Computed values

| Compound | Symmetry | Case | Functional | Cell parameter a [Å] | Cell length c [Å] | ρ [g/cm³] | Mean NN distance [Å] | Minimum first-shell coordination distance d_min of La [Å] | Longest La–neighbour distance in the first coordination sphere [Å] |
|---|---|---|---|---|---|---|---|---|---|
| LaZnSi | P-6m2, #187 | +1% biaxial strain in the (0001) plane | DFT-r2SCAN | 4.252 | 4.394 | 5.610 | 2.735 | 3.294 | 3.294 |